Calculated properties

r2SCAN on HSE06 geometries gives the Al-Al pair (AlZr–AlZr) in monoclinic ZrO2 (charge -1, spin 1/2, about C1 symmetry, nucleus: Zr with 7 O at 2.09 to 2.25 Å, 3.42 Å from the atom with the most spin) (remark: this charge is never the stable one; the isotropic part is numerically unsure by about 3 MHz; the isotropic part lacks core polarization; in a test radical the isotropic part was over 25% off the all-electron value) an a_iso(⁹¹Zr) of 2.94 MHz.
PBEsol on HSE06 geometries gives Co on the Hf site (CoHf) in HfZrO4 (Pc, monoclinic) (polar orthorhombic phase, Hf and Zr in alternate (001) planes, charge +1, spin 1, about C1 symmetry, nucleus: Zr with 7 O at 2.08 to 2.29 Å, 3.63 Å from the atom with the most spin) (remark: hardly checked against measurements for such a metal; a lower, rearranged state exists; the ground state is unsure; another electronic state than HSE06's; the isotropic part is numerically unsure by about 3 MHz; the isotropic part lacks core polarization) an a_iso(⁹¹Zr) of -2.42 MHz.
r2SCAN on HSE06 geometries gives the vacancy-H pair (V_O–H_i) in zircon (ZrSiO4) (charge 0, spin 1/2, about Cs symmetry, nucleus: Zr with 7 O at 2.09 to 2.30 Å and 1 H at 2.36 Å, 3.76 Å from the atom with the most spin) (remark: hardly checked against measurements for such a metal; this charge is never the stable one; much of the isotropic part may be the PAW potential's error; the isotropic part is numerically unsure by about 3 MHz; the orbital term is left out, and may be large; the isotropic part lacks core polarization; in a test radical the isotropic part was over 25% off the all-electron value) an a_iso(⁹¹Zr) of 12.6 MHz.
HSE gives Zr on the Al site (ZrAl) in AlN (charge 0, spin 1/2, about Cs symmetry, nucleus: Zr with 5 N at 2.06 to 2.74 Å, part of the defect and with the most spin) (remark: hardly checked against measurements for such a metal; much of the isotropic part may be the PAW potential's error; the isotropic part is numerically unsure by about 3 MHz; the orbital term is left out, and may be large; the isotropic part lacks core polarization) an a_iso(⁹¹Zr) of 89.3 MHz.